Computed values

ωB97M-V/SMD//B3LYP-D4 predicts that Ge(OH)<sub>3</sub>-OSiH<sub>3</sub> + H2O (aqueous Ge–O cleavage, SiGe oxide cluster model) (associative mechanism, in pure water, 6 extra water molecules treated explicitly) (remark: this method missed its lab check) has a ΔE<sub>elec</sub> of the adduct intermediate Int3 vs. separated reactants of -27.0 kJ mol⁻¹, an electronic energy ΔE of transition state 4 (Ge–O bond rupture) referenced to the free reactants of -26.2 kJ mol⁻¹ and an electronic energy of the post-reaction complex with respect to the separated reactants of -42.7 kJ mol⁻¹.

ωB97M-V/SMD//B3LYP-D4 predicts that the aqueous-phase reaction of F⁻ with the zirconium silicate model cluster SiF<sub>3</sub>–OZr(OH)<sub>3</sub> that breaks the Si–O bond (3 additional explicit H₂O, etchant at 1 mol L⁻¹, associative reaction path) (remark: this method missed its lab check; includes the metal's uptake of water; the metal may hold too few waters; forms with a further bridge, which can be much lower, were left out) has a ΔE<sub>elec</sub> of the adduct intermediate Int3 vs. separated reactants of -152.0 kJ mol⁻¹, an electronic energy ΔE of transition state 4 (Si–O bond rupture) referenced to the free reactants of -109.4 kJ mol⁻¹ and an electronic energy of the post-reaction complex with respect to the separated reactants of -122.3 kJ mol⁻¹.